Simulation summary

Task: estimate the r2SCAN+rVV10 result for Sr4Bi2O (space group I4mm).
Answer: atomic volume 31.2 A^3/atom